First-principles data

r²SCAN run on Sr5Nb2V2O15 (P3m1) finished: calculated E_gap = 1.86 eV
r²SCAN run on D03-ordered Fe3Al, iron-site copper (Cu_{Fe}) (next to 8 Fe), 1 out of 24 finished: substitutional energy = 0.60 eV
HSE06 run on V8Ga2C3N3 (P-3m1) finished: density of electronic states g(E) within roughly 0.4 eV on either side of the Fermi level = 0.407 states/eV per atom
optPBE-vdW run on Co2PtNi3 (C2/m), neutral Pt vacancy, 36-atom cell finished: density of electronic states g(E) within roughly 0.4 eV on either side of the Fermi level = 1.273 states/eV per atom, spin polarization near the Fermi level = -62.68 %, total magnetic moment per cell = 33.45 μ_B, largest local magnetic moment (spin contribution) = 1.767 μ_B
PBEsol run on TiRh5As (P4/mmm), rhodium-site ruthenium (Ru_{Rh}) (11-fold site), 1 out of 20 (remark: doubtful: the average over energy may be far from the value at the Fermi level itself, and can even change the other way) finished: density of electronic states g(E) within roughly 0.4 eV on either side of the Fermi level = 0.853 states/eV per atom
PBEsol run on Pb2Sn2S3Te (Pmm2) finished: volume = 26.8 Å³ per atom
MACE-MPA-0 (machine-learned potential) run on Sc5PS4 (Immm) finished: volume = 17.8 Å³ per atom
HSE12s run on K2VCl3F (Immm), (010) surface, 7.3 Å film (remark: not the ground state) finished: CBM depth below vacuum = 1.36 eV
SG4 run on P (Amm2), neutral hydrogen at an interstitial site (H_{i}), 24-site supercell, all Δμ = 0 relative to the elemental phases (remark: doubtful: it includes the strain energy of another functional's geometry) finished: energy of formation = 0.46 eV
PBEsol run on Hf2Ti3Nb3C4 (P3m1), neutral titanium vacancy defect (Vac_{Ti}) (site 1 of 3), 48-atom supercell finished: density of electronic states g(E) within roughly 0.4 eV on either side of the Fermi level = 0.618 states/eV per atom
MACE-MPA-0 (machine-learned potential) run on La3P2S(11-20) surface (P-3m1), 8.4 Å thick film finished: surface energy σ = 1.11 J/m²
PET-OMat-S (machine-learned potential) run on TaWSi4 (P4/mmm), (110) surface, 4.6 Å film finished: surface energy σ = 1.93 J/m²
BEEF-vdW run on Ba2MgZn3Si4 (P-4m2), La substituting for Ba, 1 in 8 finished: density of electronic states g(E) within roughly 0.4 eV on either side of the Fermi level = 0.240 states/eV per atom
HSE06 run on CoCrP2 (P21/m), (001) surface, 17.3 Å film (remark: doubtful: the cells may be in different spin or electronic states, so their differences needn't come from the stated change) finished: WF = 5.50 eV
PBEsol run on Rb2NaMnO4 (P21/m), (010) surface, 11.9 Å film finished: largest local magnetic moment (spin contribution) = 1.449 μ_B
WC run on SnHg3Se4 (I-42m), (100) surface, 6.3 Å film finished: surface energy σ = 0.47 J/m²